DFT results

Task: estimate the DD-r²SCANH result for monoclinic Be1 F3 Li1 in P21/c.
Answer: energy by which the lowest direct gap exceeds the band gap with the DD-r2SCANH functional 0.00 eV

Q: What does DFT (r2SCAN) give for rhombohedral C1 F1 Na3 O3 in R-3c?
A: The crystallographic density D_x is 2.75 g cm⁻³ and the E_coh per atom is 4.67 eV/atom.

Task: estimate the r²SCAN+rVV10 result for tetragonal Au1 Bi1 Br6 in P42/m.
Answer: heat of formation -0.44 eV/atom

Task: estimate the DFT-PBE result for cubic Co1 Mn3 Si1 in P213.
Answer: volume 11.4 Å³/atom

Task: estimate the r²SCAN+U result for MnRu2O6 in P-31m.
Answer: crystallographic density D_x 6.06 g cm⁻³, ΔE vs. competing phases 54 meV/atom and DOS(E_F) 0.05 per eV per atom

Q: What does PBE force theorem give for tetragonal F4 Mn1 Pd1 in I-4m2 (transition: Néel)?
A: The Weiss constant θ from force-theorem J_ij is -277 K.

Q: What does DFT (r2SCAN) give for SrRh2P2 in I4/mmm?
A: The net spin moment is 0.00 μ_B/atom.

Q: What does DFT-PBE give for Mn2Co2As3S in Pm?
A: The net spin moment is 0.00 μ_B/atom.

Q: What does DFT-PBE give for rhombohedral Ni5 Sn4 Zr4 in R3m?
A: The crystallographic density D_x is 7.90 g cm⁻³, the E_coh per atom is 5.33 eV/atom and the DOS(E_F) is 0.31 per eV per atom.

Q: What does DFT (r2SCAN) give for tetragonal Ga1 Te2 Ti4 V1 in I4/mcm?
A: The volume is 17.1 Å³/atom.

Task: estimate the DFT-PBE result for rhombohedral Ca2 I2 Sn1 Te2 in R-3m.
Answer: heat of formation -1.24 eV/atom

Experiment gives Mn1 Na1 O2 (β, Pmmn) a density of 4.2 g/cm³.
Task: estimate the r²SCAN+U+rVV10 result for monoclinic Mn1 Na1 O2 in P21/c.
Answer: crystallographic density D_x 4.34 g cm⁻³

Task: estimate the r²SCAN+U with independent particles and HSE06's gap, at long wavelengths result for cubic O4 Si1 V2 in Fd-3m (gap: HSE06, wavelength: 589, thickness: 500).
Answer: static refractive index in the independent-particle approximation 2.05 and long-wavelength birefringence in the independent-particle approximation 0.008

Task: estimate the DFT-PBE result for orthorhombic B1 Re2 W1 in Cmcm.
Answer: volume 12.8 Å³/atom

Q: What does DFT-PBE give for rhombohedral Ga1 Gd1 Ir3 Y1 in R3m?
A: The crystallographic density D_x is 13.53 g cm⁻³, the ΔE vs. competing phases is 14 meV/atom, the E_coh per atom is 6.22 eV/atom and the DOS(E_F) is 0.55 per eV per atom.

Q: What does r²SCAN+rVV10 give for monoclinic I2 S6 Se2 in C2/c?
A: The ΔE vs. competing phases is 36 meV/atom.